Task: estimate the r²SCAN result for tetragonal Ca<sub>2</sub>Fe<sub>4</sub>O<sub>9</sub>Sr<sub>2</sub> (I4/mmm).
Answer: energy of formation -2.32 eV per atom

Task: estimate the GGA-PBE result for hexagonal LaSn<sub>2</sub> (P6/mmm).
Answer: energy of formation -0.52 eV per atom

Task: estimate the GGA-PBE result for tetragonal BiPd<sub>4</sub> (I4/m).
Answer: energy of formation -0.21 eV per atom

Q: What does r²SCAN give for tetragonal Be<sub>3</sub>CoNi (P4/mmm)?
A: The energy of formation is -0.31 eV per atom.

As measured, CsBF4 (Pnma) has a formation enthalpy of -1887.8 kJ/mol (298 K).
Task: estimate the GGA-PBE result for tetragonal cesium fluoroborate (I4<sub>1</sub>/amd).
Answer: energy of formation -3.03 eV per atom

Task: estimate the r2SCAN+rVV10 result for rhombohedral I<sub>6</sub>ThTi (R-3).
Answer: energy of formation -1.15 eV per atom

Experiment gives Mn2B (tetragonal, I4/mcm) a formation enthalpy of -91.6 kJ/mol (298 K).
Task: estimate the r²SCAN result for orthorhombic dimanganese boride (Fddd).
Answer: energy of formation -0.28 eV per atom

Q: What does r²SCAN give for glaserite-type thallium(I) molybdate?
A: The energy of formation is -1.67 eV per atom.

Task: estimate the r²SCAN result for triclinic B<sub>2</sub>BaO<sub>5</sub>Sr (P-1).
Answer: energy of formation -2.98 eV per atom

Task: estimate the r²SCAN result for SrEu(CO3)2 (R-3).
Answer: energy of formation -2.37 eV per atom

Q: What does r2SCAN+rVV10 give for trigonal CdPbSe<sub>4</sub>Tl<sub>2</sub> (P3m1)?
A: The energy of formation is -0.43 eV per atom.

Task: estimate the r²SCAN result for tetragonal Ba<sub>2</sub>CuInLaO<sub>7</sub> (I4mm).
Answer: energy of formation -2.27 eV per atom

Q: What does r2SCAN+U give for monoclinic iron(III) tantalate (P2/c)?
A: The energy of formation is -2.59 eV per atom.

Task: estimate the r²SCAN result for Mn4CN2 (P4/mmm).
Answer: energy of formation -0.36 eV per atom

Q: What does r²SCAN give for cubic HfLiPtZn (F-43m)?
A: The energy of formation is -0.65 eV per atom.

Task: estimate the HSEsol result for orthorhombic Br<sub>2</sub>Cl<sub>3</sub>RbTl<sub>4</sub> (Immm).
Answer: energy of formation -1.17 eV per atom

Q: What does r²SCAN give for KCuTe (P4/nmm)?
A: The energy of formation is -0.63 eV per atom.

Task: estimate the optB86b-vdW result for monoclinic Cs<sub>5</sub>STe<sub>2</sub>Tl (Pm).
Answer: energy of formation -0.99 eV per atom

Task: estimate the r²SCAN result for half-Heusler BiPtTm.
Answer: energy of formation -1.17 eV per atom

Q: What does r²SCAN give for tetragonal SbYZr (I4/mmm)?
A: The energy of formation is -0.94 eV per atom.

Task: estimate the r²SCAN result for Cs2WNF5 (I4mm).
Answer: energy of formation -2.60 eV per atom

Q: What does GGA-PBEsol give for rhombohedral AgCoS<sub>2</sub> (R-3m)?
A: The energy of formation is -0.38 eV per atom.

Task: estimate the GGA-PBEsol result for tetragonal zirconium monohydride (P4/nmm).
Answer: energy of formation -0.41 eV per atom

Q: What does r2SCAN+D4 give for triclinic Cl<sub>2</sub>Hg<sub>7</sub>O<sub>6</sub> (P-1)?
A: The energy of formation is -0.49 eV per atom.

Task: estimate the r²SCAN result for tetragonal H<sub>4</sub>MgY<sub>3</sub> (P4/mmm).
Answer: energy of formation -0.62 eV per atom

Q: What does r2SCAN+rVV10 give for tetragonal AsCrK (P4/nmm)?
A: The energy of formation is -0.42 eV per atom.

Task: estimate the r2SCANh result for orthorhombic FeInO<sub>5</sub>Sr<sub>2</sub> (Ima2).
Answer: energy of formation -2.42 eV per atom

Q: What does r²SCAN give for orthorhombic F<sub>7</sub>Na<sub>2</sub>NiV (Imma)?
A: The energy of formation is -2.93 eV per atom.

Task: estimate the r²SCAN result for orthorhombic PbPtSr<sub>3</sub> (Pnma).
Answer: energy of formation -0.75 eV per atom

Task: estimate the r²SCAN result for orthorhombic B<sub>2</sub>C<sub>9</sub>Hf<sub>2</sub>Nb<sub>7</sub> (Cmmm).
Answer: energy of formation -0.67 eV per atom

Task: estimate the r²SCAN result for Zr5Nb2O12 (Imm2).
Answer: energy of formation -3.28 eV per atom

Task: estimate the r²SCAN result for trigonal aluminum cesium sulfate (P-3m1).
Answer: energy of formation -2.03 eV per atom